TASK predicts that a (001) slab of InIrO₄ in P2₁/c (13.1 Å film) has a computed bandgap of 0.00 eV. DFT-HSE06 gives a (010) slab of Ti₂AlKO₆ in C2/c (11.4 Å film) a computed bandgap of 4.22 eV. DFT-HSE06 predicts that the (100) surface of Mn3Ga2Al2 in C2/m (12.1 Å film) has a computed bandgap of 0.00 eV. DFT (LDA) gives Zn₇Ag₅La in C2 a computed bandgap of 0.00 eV.